Simulation summary

DFT-HSE06 run on Co5Fe2 in #12 finished: density of electronic states g(E) within roughly 0.4 eV on either side of the Fermi level = 0.365 states/eV per atom, spin polarization ratio near the Fermi energy = -42.26 %, maximum spin magnetic moment on a single atom = 3.043 μ_B
DFT-PBEsol run on Ta4SnC2As in P-6m2 finished: density of electronic states g(E) within roughly 0.4 eV on either side of the Fermi level = 0.393 states/eV per atom
DFT-PBEsol run on Al3RuHf2 in #166, neutral V_Hf, calculated in a cell of 24 atoms finished: density of electronic states g(E) within roughly 0.4 eV on either side of the Fermi level = 0.730 states/eV per atom
HISS run on CoFe5Ge6 in #10, neutral Fe_Ge (next to 6 Fe), calculated in a cell of 24 atoms finished: density of electronic states g(E) within roughly 0.4 eV on either side of the Fermi level = 0.265 states/eV per atom, spin polarization ratio near the Fermi energy = 13.00 %, total spin magnetic moment of the cell = 32.69 μ_B, maximum spin magnetic moment on a single atom = 3.367 μ_B